DFT results

a symmetry test for piezoelectricity run on norsethite barium magnesium carbonate [R-3m] finished: absolute value of the piezoelectric charge constant d33 along the c axis = 0.0 pC/N, maximum thickness-extensional electromechanical coupling k_t² = 0.0 %, maximum longitudinal piezoelectric strain coefficient = 0.0 pC/N, maximum longitudinal piezoelectric stress coefficient = 0.00 C/m2, largest g33 over all crystal orientations = 0 mV m/N, hydrostatic charge constant (dh) = 0.0 pC/N
PBEsol, for one domain at 0 K run on Li2SrSnS4 [I-42m] finished: absolute value of the piezoelectric charge constant d33 along the c axis = 0.0 pC/N
r²SCAN, for one domain at 0 K run on hexagonal BaZrGe₃O₉ [P-6c2] finished: absolute value of the piezoelectric charge constant d33 along the c axis = 0.0 pC/N
PBEsol, for one domain at 0 K run on orthorhombic Na₃Sm₂(BO₃)₃ [Ima2] finished: absolute value of the piezoelectric charge constant d33 along the c axis = 3.6 pC/N
r²SCAN+rVV10, for one domain at 0 K run on orthorhombic NaLi₃I₄ [Pca2₁] finished: absolute value of the piezoelectric charge constant d33 along the c axis = 54.3 pC/N
PBEsol, for one domain at 0 K run on Li2CaSiO4 [Cm] finished: absolute value of the piezoelectric charge constant d33 along the c axis = 3.2 pC/N
r²SCAN, for one domain at 0 K run on Pr6O7Se2 [P31m] finished: absolute value of the piezoelectric charge constant d33 along the c axis = 6.7 pC/N
r²SCAN+rVV10, for one domain at 0 K run on hexagonal NaY₃SiS₇ [P6₃] finished: absolute value of the piezoelectric charge constant d33 along the c axis = 40.5 pC/N
r²SCAN, for one domain at 0 K run on rhombohedral ZnInGaO₄ (IGZO) [R3m] finished: absolute value of the piezoelectric charge constant d33 along the c axis = 4.3 pC/N
r²SCAN, for one domain at 0 K run on trigonal ZnGaON [P3m1] finished: absolute value of the piezoelectric charge constant d33 along the c axis = 5.2 pC/N
r²SCAN, for one domain at 0 K run on triclinic Mg₅ScAl₇Si₅N₁₈ [P1] finished: absolute value of the piezoelectric charge constant d33 along the c axis = 8.7 pC/N
a symmetry test for piezoelectricity run on monoclinic SrAcAlO₄ [C2/m] finished: absolute value of the piezoelectric charge constant d33 along the c axis = 0.0 pC/N, maximum thickness-extensional electromechanical coupling k_t² = 0.0 %, maximum longitudinal piezoelectric strain coefficient = 0.0 pC/N, maximum longitudinal piezoelectric stress coefficient = 0.00 C/m2, highest e31,f of a substrate-clamped film = 0.00 C/m2, largest g33 over all crystal orientations = 0 mV m/N